According to hybrid DFT (HSE06), Sn on Si's site next to interstitial N in diamond cubic Si (space group Fd-3m) (charge 0, spin 1/2, about Cs symmetry, nucleus: Si with 1 N at 1.76 Å, 3 Si at 2.32 to 2.65 Å and 1 Sn at 2.63 Å, 2.65 Å from the atom with the most spin) (remark: sensitive to the k-mesh; the isotropic part lacks core polarization) has a principal ²⁹Si hyperfine value (smallest in size) of -33.3 MHz, a principal ²⁹Si hyperfine value (middle in size) of -33.9 MHz and a principal ²⁹Si hyperfine value (largest in size) of -42.4 MHz.